Simulation summary

formula, symmetry, system, functional, remark, surface energy per unit area [J m⁻²]
In2Ni4Sr, #140, "(101) face, 5.5 Å film", r2SCAN+rVV10, doubtful: it includes the strain energy of another functional's geometry, 1.3
ZnCuPtTa, #216, "(110) face, 17.4 Å film", AM05, doubtful: it includes the strain energy of another functional's geometry, 2.5
ordered GeS0.4Se0.4Te0.2, #160, "(11-20) face, 3.9 Å film", r²SCAN, -, 0.2
IrRu2Hf3, #123, "(101) face, 9.2 Å film", PBEsol, -, 2.7
AlGa2AsTe3, #8, "(010) face, 10.2 Å film", MS0, doubtful: it includes the strain energy of another functional's geometry, 0.4
NiRuScSi2, #119, "(100) face, 7.7 Å film", HSE12s, doubtful: it includes the strain energy of another functional's geometry, 2.3
ordered In0.6Al0.4P, #8, "(010) face, 4.0 Å film", HSEsol, doubtful: it includes the strain energy of another functional's geometry, 0.7
ordered LaNiAs0.5P0.5, #187, "(11-20) face, 4.1 Å film", GAM, doubtful: it includes the strain energy of another functional's geometry, 0.9
ordered In0.2Ga0.8As0.8Sb0.2, #8, "(010) face, 6.2 Å film", r2SCAN+SOC, doubtful: it includes the strain energy of another functional's geometry, 0.7
U2PN2, #164, "(10-11) face, 8.7 Å film", LDA, doubtful, 2.3
CuAg9, #83, "(110) face, 9.0 Å film", HSE06, doubtful: it includes the strain energy of another functional's geometry, 1.0
La2STe2, #36, "(100) face, 9.0 Å film", vdW-DF3-opt1, doubtful: it includes the strain energy of another functional's geometry, 0.7
Hf2Te3, R-3, "(11-20) surface, 10.3 Å film", PBEsol, -, 0.7
MoW2Nb2Ta, #38, "(010) face, 4.5 Å film", SevenNet-0 (machine-learned potential), -, 2.8
MgZrRuRh, F-43m, "(110) surface, 8.9 Å film", PBEsol, -, 2.1
Sn2PbTe3, #71, "(100) face, 6.7 Å film", WC, doubtful: it includes the strain energy of another functional's geometry, 0.5